First-principles data

electron-impact fragmentation of RuI(CO) gas into the anion RuI⁻ and the cation CO⁺ by CCSD(T)//ωB97X-D3(BJ) (remark: not checked against measurements; a ground state's spin is unsure) → reaction threshold energy from thermochemistry at 0 K 14.19 eV
the gas-phase dissociative electron attachment e⁻ + RuOBr → RuBr⁻ + O by B2GP-PLYP-D3(BJ)//ωB97X-D3(BJ) (remark: not checked against measurements; a ground state's spin is unsure) → reaction threshold energy from thermochemistry at 0 K 3.41 eV
gas-phase electron-impact dissociative ionization e + InF<sub>3</sub>(CO) → InF<sub>3</sub>⁺ + CO + 2e by B2GP-PLYP-D3(BJ)//ωB97X-D3(BJ) (remark: not checked against measurements) → reaction threshold energy from thermochemistry at 0 K 13.67 eV
dissociative ionization of gas-phase CoClBr by electron impact to give CoBr⁺ + Cl + 2e⁻ by PBE0-D3(BJ)//ωB97X-D3(BJ) (remark: not checked against measurements) → reaction threshold energy from thermochemistry at 0 K 12.64 eV
F⁻ + SiF(NH<sub>2</sub>)⁺ ion-pair channel of gas-phase SiF<sub>2</sub>(NH<sub>2</sub>) under electron impact by ωB97M-V//ωB97X-D3(BJ) (remark: not checked against measurements) → reaction threshold energy from thermochemistry at 0 K 10.38 eV
Cl⁻ + CH⁺ ion-pair channel of gas-phase CHCl under electron impact by r2SCAN-D4//ωB97X-D3(BJ) (remark: not checked against measurements; a ground state's spin is unsure) → reaction threshold energy from thermochemistry at 0 K 11.69 eV
electron-impact dissociative attachment of InClBr gas forming InCl and Br⁻ by r2SCAN-D4//ωB97X-D3(BJ) (remark: not checked against measurements) → reaction threshold energy from thermochemistry at 0 K -1.72 eV
gas-phase ion-pair formation e⁻ + TiCl2(OtBu) → TiCl(OtBu)⁺ + Cl⁻ + e⁻ by PBE0-D3(BJ)//ωB97X-D3(BJ) (remark: not checked against measurements) → reaction threshold energy from thermochemistry at 0 K 8.11 eV
gas-phase ion-pair formation e⁻ + ZnCl(NEt2) → ZnCl⁻ + NEt2⁺ (rearranged) + e⁻ by B2GP-PLYP-D3(BJ)//ωB97X-D3(BJ) (remark: not checked against measurements) → reaction threshold energy from thermochemistry at 0 K 5.96 eV
gas-phase dissociative electron attachment e⁻ + allyl → CH2CHCH⁻ + H, parent molecule: allyl radical by PBE0-D3(BJ)//ωB97X-D3(BJ) (remark: not checked against measurements) → reaction threshold energy from thermochemistry at 0 K 3.85 eV
the gas-phase dissociative electron attachment e⁻ + Rh(C5Me5)(cod) → Rh(C5Me5)⁻ + cod, cod: 1,5-cyclooctadiene by ωB97M-V//ωB97X-D3(BJ) (remark: not checked against measurements) → reaction threshold energy from thermochemistry at 0 K 3.16 eV
gas-phase ion-pair formation e⁻ + CuEt → Cu⁻ + C2H5⁺ + e⁻ by ωB97M-V//ωB97X-D3(BJ) (remark: not checked against measurements) → reaction threshold energy from thermochemistry at 0 K 9.10 eV
gas-phase dissociative ionization e⁻ + InMe(NH2)2 → In(NH2)2 + CH3⁺ + 2 e⁻ by B2GP-PLYP-D3(BJ)//ωB97X-D3(BJ) (remark: not checked against measurements) → reaction threshold energy from thermochemistry at 0 K 12.45 eV
gas-phase dissociative ionization e⁻ + Zn(CH2Ph)Cl → Zn(CH2Ph) + Cl⁺ + 2 e⁻ by r2SCAN-D4//ωB97X-D3(BJ) (remark: not checked against measurements) → reaction threshold energy from thermochemistry at 0 K 17.52 eV
gas-phase dissociative ionization e⁻ + SiH3(SiMe3) → SiH3⁺ + SiMe3 + 2 e⁻ by ωB97M-V//ωB97X-D3(BJ) (remark: not checked against measurements) → reaction threshold energy from thermochemistry at 0 K 11.38 eV
gas-phase dissociative ionization e⁻ + WCp(CO) → WCp + CO⁺ + 2 e⁻ by ωB97M-V//ωB97X-D3(BJ) (remark: not checked against measurements; a ground state's spin is unsure; a structure keeps a stray imaginary mode) → reaction threshold energy from thermochemistry at 0 K 16.53 eV